DFT results

[LDA on r²SCAN+rVV10 geometries] unsupported 6-cation-layer (001) slab cleaved from ferroelectric o-ZrO2 (Pca21), c as the polar axis, negative surface decorated with H⁺ and positive surface with OH⁻, 1 of each per 1×2 cell of area 53 Å² (remark: not checked against measurements; sensitive to the arrangement of H): vacuum-level shift on going from the negatively to the positively polarised face = 1.17 eV
[BEEF-vdW on rescaled rev-vdW-DF2 geometries] Ge_Si in IrSi(011) (Si termination, depth 1.5 Å), indices refer to a cell with b < a < c (remark: the same calculation in rev-vdW-DF2 missed its lab check on pure metals): formation energy of substitutional Ge on the Si site (referenced to the elemental solids) = 0.85 eV, impurity segregation energy, E(this site) − E(same site type 4.5 Å deep) = -0.05 eV